Task: estimate the HISS result for an O vacancy with 2 N in place of 2 O beside it near the interface of amorphous HfO2 on monolayer MoS2 (1.1 Å into the amorphous HfO2 from interface 1) (remark: one site in one model; a metastable level in HSE06; involves a charge at which two N have bonded as N2 or its anion; the defect moves or rebonds away from this site; includes a wider rearrangement of the stack; the same calculation in HSE06 missed its lab check).
Answer: trap level Et(+6/+5) measured from EV of the MoS2 monolayer 1.60 eV and trap level Et(+5/+4) measured from EV of the MoS2 monolayer 1.52 eV

Task: estimate the HSE06+D3(BJ) result for an O vacancy near the interface of amorphous SiO2 on one-layer MoS2 (7.5 Å into the amorphous SiO2 from interface 1, at a site bonded to 2 Si) (remark: one site in one model; a metastable level; includes a wider rearrangement of the stack; not converged with the cell's size; this method missed its lab check).
Answer: trap level Et(+2/+1) measured from EV of the MoS2 monolayer 1.30 eV, thermodynamic (+2/+1) charge-state transition level below the CB minimum of single-layer MoS2 0.82 eV, +2/+1 trap level above the valence band edge of amorphous SiO2 4.03 eV and E_CBM(a-SiO2) − ε(+2/+1) 3.44 eV

Q: What does TASK give for interstitial oxygen near the interface between amorphous Al2O3 and monolayer MoS2 (2.1 Å into the amorphous Al2O3 from interface 1, bonded to 1 Al + 1 O at charge +2, bonded to 2 Al + 1 H at charge -2) (remark: one site in one model; a metastable level in HSE06; the glass itself may hold the carrier; the defect moves or rebonds away from this site; the same calculation in HSE06 missed its lab check)?
A: The trap level Et(-1/-2) measured from EV of the MoS2 monolayer is 0.37 eV.